With DFT-r2SCAN, we obtain for Sc2BiO2 (I4/mmm) an atomic volume of 17 Å³/atom.

Calculations on Li2PtO3 (C2/m) (at 5 GPa) with DFT-PBEsol (remark: without LO-TO splitting) yield an ω_max(Γ) of 612 cm^-1.

With DFT-r2SCAN, we obtain for AlBiSbInO6 (No. 146) (under an applied pressure of 2 GPa) an ε(0) of 20.

Calculations on SrClBr (No. 166) (-1% biaxial strain parallel to (11-20)) with r2SCAN+D3(BJ)-ATM yield an average electronic part of the relative permittivity of 2.945 and a n_avg (long-wavelength limit, mean over directions) of 1.716.

With DFT-PBEsol, we obtain for Ga3AlAs2Sb2 (Pmm2) (on the lattice of Ga3AlP2Sb2) a lowest zone-centre optic mode frequency (negative when imaginary) of 46.38 cm^-1.

Calculations on ordered Ti0.5Zr0.5WN2 (No. 38) with DFT-HSE06 yield an atomic volume of 10 Å³/atom.

Calculations on DyIrSi3 (I4mm) (+2% uniaxial strain along [100], other dimensions held) with DFT-PBEsol yield a mean nearest-neighbor separation of 2.488 angstrom, a distance from iridium to the closest atom in its first coordination shell of 2.327 angstrom and a longest Ir bond length in the first coordination shell of 2.370 angstrom.

Calculations on Sr4SeTeS2 (Cmmm) with LDA+SOC yield a bulk modulus B_0 of 50 GPa.